First-principles data

In the lab, Cu6SnMoS8 (hemusite) shows a density of 4.47 g/cm³.
Task: estimate the hybrid DFT (HSE06) result for hemusite (Cu₆SnMoS₈).
Answer: unit cell dimension a 10.88 Å, density ρ 4.398 g/cm3, mean distance to the closest neighbouring atom 2.302 Å, d_min(Cu–first shell) 2.325 Å and distance from copper to the furthest atom in its first coordination sphere 2.326 Å

Q: What does PBE+U give for Eu₂Ag₁₁Cu [#26]?
A: The unit cell dimension a is 5.731 Å, the b lattice parameter is 11.26 Å and the lattice parameter c is 9.063 Å.

Task: estimate the r²SCAN+D3(BJ) result for HfZrI₄Cl₂ [#5] (ε_biax = -2% in the (001) plane).
Answer: unit cell dimension a 7.139 Å, b lattice parameter 12.15 Å, lattice parameter c 6.305 Å, density ρ 5.152 g/cm3, mean distance to the closest neighbouring atom 2.703 Å and d_min(Hf–first shell) 2.516 Å

Task: estimate the DFT (r2SCAN) result for Sr₂ZrPdO₆ [#225].
Answer: unit cell dimension a 8.053 Å, density ρ 5.964 g/cm3 and mean distance to the closest neighbouring atom 2.157 Å